CaRu2BSi2 (space group P4/mmm); rSCAN; calculated band-gap energy 0.00 eV
Ti2AgCuAl2 (space group Amm2), neutral Ag on the Ti site (next to 3 Ag, 5 Al, 4 Cu and 4 Ti), supercell of 36 atoms; r2SCAN meta-GGA; density of states within about 0.4 eV of the Fermi energy 0.534 states/eV per atom; near-E_F spin polarization -0.34 %; net magnetic moment of the simulation cell (spin only) 13.74 μ_B; maximum atom-resolved spin moment 1.208 μ_B
Ge7Si9 (space group Cm), neutral Si-site vacancy (site 4 of 9), 48-atom supercell, Ge-rich conditions; r2SCAN meta-GGA (remark: doubtful: a label or description may not fit the structure that was computed); formation energy 3.85 eV
Y8Si3Ge5O28 (space group P1); HSE06 hybrid DFT; average bond length from Si to its 4 closest atoms 1.639 Å
YLuTa2O8 (space group I-4); r2SCAN meta-GGA; calculated density 8.587 g/cm^3; nearest-neighbor distance averaged over all atoms 1.957 Å; unit-cell parameter a 5.175 Å; lattice parameter c 10.89 Å; average bond length from Lu to its 8 closest atoms 2.326 Å; average bond length from Y to its 8 closest atoms 2.348 Å
BaSiO3 (barium metasilicate) (space group P212121), (001) surface plane, slab thickness = 12.4 Å; PBEsol+D3 (remark: doubtful); calculated smallest valence-to-conduction band gap at the same k-point 4.530 eV
BaAg2SiSTe3 (space group P1), Bi substituting for Te (site 3 of 3), 8.33% Bi; r²SCAN50 (remark: doubtful); calculated maximum gap around the Fermi energy 2.706 eV
Cd7HgS6Te2 (space group P3m1), neutral S vacancy (site 6 of 6), 48-atom cell; r²SCAN+D3(BJ); calculated maximum gap around the Fermi energy 0.368 eV; calculated HOMO-LUMO energy gap ΔE_HL 0.368 eV
Sb2STe2 (space group Pm), two-dimensional structure, layer count 2; DFT-LDA (remark: doubtful); EA 5.05 eV
L12 Fe3Ni, neutral Fe on the Ni site, supercell of 32 atoms; r2SCAN meta-GGA; mean outward relaxation of the nearest neighbours around the defect 0.018 Å; largest displacement of a host atom 0.018 Å
ScInAl6N8 (space group P3m1), neutral O interstitial, supercell of 48 atoms; DFT (PBEsol); calculated maximum gap around the Fermi energy 1.572 eV; calculated HOMO-LUMO energy gap ΔE_HL 1.572 eV
Ba2CoReO6 (space group Fm-3m), Fe substituting for Co, 1 in 4; TASK (remark: not the ground state); net magnetic moment of the simulation cell (spin only) 13 μ_B; maximum atom-resolved spin moment 4.025 μ_B
La2PdO2 (space group I4/mmm); r²SCAN+D3(BJ)-ATM; harmonic average of the effective mass of holes over crystal directions 0.199 m_0
Fr2GeP2 (space group Ibam), Nb substituting for Ge, 10% Nb; r2SCAN meta-GGA; net magnetic moment of the simulation cell (spin only) 1 μ_B; maximum atom-resolved spin moment 0.529 μ_B
BaGeOsO6 (11-20) (space group P312), slab thickness = 5.2 Å; r²SCAN+rVV10 (remark: doubtful: it includes the strain energy of another functional's geometry); surface formation energy 0.50 J/m²
Ta2BP (space group P63/mmc), neutral P-site vacancy, 32-atom supercell, referenced to the pure elements; HSE06 hybrid DFT (remark: doubtful: it includes the strain energy of another functional's geometry); formation energy 3.93 eV
Ba2IrCu (space group R3m); HSE06 hybrid DFT; density of states within about 0.4 eV of the Fermi energy 0.508 states/eV per atom
Mo3RuFe8 (space group P3m1), neutral Mo-site vacancy (next to 12 Fe and 4 Mo), 36-atom supercell, referenced to the pure elements; mBEEF (remark: doubtful: it includes the strain energy of another functional's geometry); formation energy 2.64 eV
HfZrCN (space group I-4m2), C-site B, substitution level 1/8; DFT (PBEsol); energy of substitution 0.80 eV
Sr3Al3SiGeNbO14 (space group P3); DFT (PBEsol); calculated band-gap energy 3.96 eV
Ca3Ag3AsSb2 (space group P-62m), (10-10) surface, 19.0 Å film; r2SCAN meta-GGA; WF 3.08 eV
Ti2Pd2Ag (100) (space group P4/mbm), slab thickness = 14.8 Å; r2SCAN meta-GGA; nearest-neighbor distance averaged over all atoms 2.645 Å; film thickness (nucleus to nucleus) 13.23 Å; minimum distance between any two atoms 2.548 Å
Au2Zn3 (space group Fdd2), (100) surface, 9.2 Å film; MACE-MPA-0 (machine-learned potential); surface formation energy 0.61 J/m²
LuH2Br, neutral Br-site vacancy in a sheet, supercell of 32 atoms; r²SCAN+rVV10; net magnetic moment of the simulation cell (spin only) 1 μ_B; maximum atom-resolved spin moment 0.047 μ_B
YScPd (001) (space group Pnma), slab thickness = 16.6 Å; HSE06 hybrid DFT; calculated band-gap energy 0.00 eV
MgZrN2 (space group Pnma); SCAN+rVV10; calculated maximum gap around the Fermi energy 1.764 eV; calculated HOMO-LUMO energy gap ΔE_HL 1.764 eV
InGaAs2 (space group Amm2), As-site Sn (next to 1 As and 5 In), substitution level 1/24; PET-OMAD-S (machine-learned potential); energy of substitution 0.37 eV
Mg2YNi (010) (space group Cmcm), slab thickness = 9.9 Å; r2SCAN meta-GGA; nearest-neighbor distance averaged over all atoms 2.705 Å; film thickness (nucleus to nucleus) 8.611 Å; minimum distance between any two atoms 2.666 Å
MgLaCuGa2 (space group I-4m2); OFR2 (remark: doubtful: it includes the strain energy of another functional's geometry); formation energy per atom -0.45 eV/atom
rutile SnO2 (space group P42/mnm), Se substituting for Sn, 1 in 8; evGW0@r²SCAN; calculated maximum gap around the Fermi energy 3.091 eV; calculated HOMO-LUMO energy gap ΔE_HL 3.091 eV; vs experiment: undoped SnO2 (rutile, P42/mnm): band gap = 3.7 eV
Ti2NbSn (space group P4/mmm), Ti-site Ta, substitution level 1/16; DFT (PBEsol); energy of substitution 0.44 eV
Mg2RuH6 (111) (space group Fm-3m), slab thickness = 3.8 Å; HSE06 hybrid DFT; ionization potential (IP) 6.19 eV